| crystal | case | method | remark | internuclear distance of the carbon-hydrogen bond [Å] | internuclear distance of the carbon-nitrogen bond [Å] | perpendicular height above the outermost heavy atom of the adsorbate-free substrate [Å] |
|---|---|---|---|---|---|---|
| non-crystalline InGaZnO<sub>4</sub> carrying 6.9 OH per nm² of surface | C atom (bonded to 3 H and N; one of 8 alike) of intact adsorbed Hf(NMe2)4, coverage 0.86 per nm² | r2SCAN+rVV10 | one small patch, and a learned potential made the glass; the surface is metastable, as it has a lower form | 1.10 | 1.45 | 3.8 |